DFT results

Q: What does r2SCAN+rVV10 give for a C<sub>B</sub> center in B<sub>6</sub>NbSc<sub>2</sub> (P6/mmm) (with 16.7% carbon) (remark: doubtful: the average over energy may be far from the value at the Fermi level itself, and can even change the other way)?
A: The density of states within about 0.4 eV of the Fermi energy is 0.128 states/eV per atom.

Task: estimate the BEEF-vdW result for a Ba<sub>i</sub><sup>0</sup> center in Ba<sub>2</sub>IrO<sub>6</sub> (Fm-3m) (72-atom supercell).
Answer: density of states within about 0.4 eV of the Fermi energy 0.660 states/eV per atom

Task: estimate the SCAN result for a V<sub>Al</sub><sup>0</sup> center (next to 6 Al, 2 Au and 6 Pd) in Al<sub>6</sub>AuPd<sub>5</sub> (P2/m) (24-atom supercell).
Answer: density of states within about 0.4 eV of the Fermi energy 0.313 states/eV per atom

Task: estimate the optPBE-vdW result for BNi<sub>6</sub>Si<sub>2</sub> (P31m).
Answer: density of states within about 0.4 eV of the Fermi energy 0.508 states/eV per atom

Q: What does PBEsol give for a neutral Cu-on-Al antisite (site 2 of 3) in CuAl5 (P-6m2) (24-atom cell)?
A: The density of states within about 0.4 eV of the Fermi energy is 0.405 states/eV per atom.

Q: What does r2SCAN+rVV10 give for Mn4Co5Ni (P4/mmm)?
A: The density of states within about 0.4 eV of the Fermi energy is 0.822 states/eV per atom, the spin polarisation near the Fermi level is 14.32 % and the maximum local spin moment is 3.273 Bohr magnetons.

Q: What does LDA give for an Ag<sub>Zn</sub><sup>0</sup> center (14-fold site) in AgCu<sub>2</sub>Zn<sub>3</sub> (P4/mmm) (24-atom supercell) (remark: doubtful)?
A: The density of states within about 0.4 eV of the Fermi energy is 0.246 states/eV per atom.

Task: estimate the TM result for S<sub>8</sub>V<sub>9</sub> (P1) (remark: doubtful: the average over energy may be far from the value at the Fermi level itself, and can even change the other way).
Answer: density of states within about 0.4 eV of the Fermi energy 0.603 states/eV per atom

Q: What does HSEsol give for Hf<sub>2</sub>Si (I4/mcm)?
A: The density of states within about 0.4 eV of the Fermi energy is 0.296 states/eV per atom.

Q: What does PBEsol give for a neutral Pd vacancy in Ta3Pd (Pm-3n) (32-atom cell)?
A: The density of states within about 0.4 eV of the Fermi energy is 0.962 states/eV per atom.

Task: estimate the HSE06 result for YCuC (P42/mmc).
Answer: density of states within about 0.4 eV of the Fermi energy 0.154 states/eV per atom

Q: What does PBEsol give for InPPt<sub>4</sub> (P4/mmm)?
A: The density of states within about 0.4 eV of the Fermi energy is 0.324 states/eV per atom.

Q: What does r2SCAN+D3(BJ) give for a N<sub>C</sub> center (next to 6 W) in C<sub>3</sub>NbW<sub>2</sub> (P-6m2) (1 out of 12)?
A: The density of states within about 0.4 eV of the Fermi energy is 0.290 states/eV per atom.

Q: What does PBEsol give for an Au<sub>Cd</sub> center (site 2 of 3) in Cd<sub>5</sub>HgO<sub>6</sub> (C2/m) (1 out of 15)?
A: The density of states within about 0.4 eV of the Fermi energy is 0.070 states/eV per atom.

Task: estimate the PBEsol result for Ge<sub>4</sub>SiSn<sub>5</sub> (Cm).
Answer: density of states within about 0.4 eV of the Fermi energy 0.097 states/eV per atom

Q: What does PBEsol give for Mo substituting for Zr in Zr3O (P6322) (1 in 18)?
A: The density of states within about 0.4 eV of the Fermi energy is 0.685 states/eV per atom.

Q: What does AM05 give for C<sub>2</sub>NTi<sub>3</sub> (C2/m)?
A: The density of states within about 0.4 eV of the Fermi energy is 0.264 states/eV per atom.

Q: What does LDA give for a Sn<sub>Cu</sub><sup>0</sup> center in AuCu<sub>2</sub>Ni<sub>6</sub>Sn<sub>3</sub> (I4/mmm) (24-atom supercell)?
A: The density of states within about 0.4 eV of the Fermi energy is 0.536 states/eV per atom.

Task: estimate the optB88-vdW result for As<sub>4</sub>Ca<sub>2</sub>Pd<sub>3</sub>Sc (P-4m2).
Answer: density of states within about 0.4 eV of the Fermi energy 0.383 states/eV per atom

Task: estimate the HSE06 result for a V<sub>N</sub><sup>0</sup> center (site 3 of 3) in C<sub>2</sub>N<sub>3</sub>Ta<sub>4</sub>W (P3m1) (40-atom supercell).
Answer: density of states within about 0.4 eV of the Fermi energy 0.265 states/eV per atom

Task: estimate the HSE06 result for a Ni<sub>Pt</sub> center in PtRh<sub>7</sub> (Fm-3m) (1 out of 4).
Answer: density of states within about 0.4 eV of the Fermi energy 0.953 states/eV per atom

Task: estimate the HSE06 result for Au substituting for Cu (next to 3 Ca and 6 Mg) in CaMgCu (P31m) (1 in 18).
Answer: density of states within about 0.4 eV of the Fermi energy 0.495 states/eV per atom

Q: What does r2SCAN give for Sn substituting for As (next to 4 Ga) in Ga3Al2N3As2 (R3m) (25% Sn)?
A: The density of states within about 0.4 eV of the Fermi energy is 0.152 states/eV per atom.

Q: What does HSE06 give for a Cu<sub>Ag</sub> center in AgAu<sub>5</sub>Pd<sub>2</sub> (Pbam) (1 out of 4)?
A: The density of states within about 0.4 eV of the Fermi energy is 0.236 states/eV per atom.